crystal	space group	case	theory	calculated band-gap energy [eV]
Ge3Hf3N8	P-6	-1% biaxial strain in the (0001) plane	PBEsol	1.51